First-principles data

| compound | space group | theory | remark | formation energy referenced to the C2/m phases of VPO5 and TaPO5 [meV atom⁻¹] |
|---|---|---|---|---|
| TaVP2O10 | Cm | MS2 | doubtful: it includes the strain energy of another functional's geometry | 12.60 |